[RPBE//r2SCAN+rVV10] (01-12) GaF3 with one additional GaF3 unit, reaction GaBr2* + F* → GaFBr2(g) at the added Ga atom (originally bonded to 6 F), 2.01 nm² surface cell (remark: not checked against measurements; a state may be metastable): desorption energy of the etch product = 0.57 eV
[rev-vdW-DF2//r2SCAN+rVV10] fluorinated m-ZrO2(-111) with 18.0 F/nm², reaction Zr(C2H5)4* → Zr vacancy + Zr(C2H5)4(g) at a top Zr atom (originally bonded to 6 F; already out on the surface, 6.4 Å from its lattice site), on a reconstructed surface, cell area 1.33 nm² (remark: not checked against measurements; includes a rearrangement of the surface; the surface has many rebuilt forms, and lower ones may exist; the surface is metastable, as it has a lower form): desorption energy of the etch product = 1.69 eV
[HSE06-D3(BJ)//r2SCAN+rVV10] HfF4 (100), reaction Hf(tfac)2* + 2 F* → Hf vacancy + HfF2(tfac)2(g) (tfac = trifluoroacetylacetonate) at a top Hf atom (originally bonded to 6 F), 1.52 nm² surface cell (remark: not checked against measurements; a state may be metastable): desorption energy of the etch product = 3.73 eV
[HSE06-D3(BJ)//r2SCAN+rVV10] surface-fluorinated rutile-type SnO2(110) with an areal F density of 9.3 nm⁻², reaction Sn(HCOO)3* + F* → Sn vacancy + SnF(HCOO)3(g) at a top Sn atom (originally bonded to 5 O and 1 F), 1.29 nm² surface cell (remark: not checked against measurements; a state may be metastable; sensitive to the slab's thickness): desorption energy of the etch product = 4.04 eV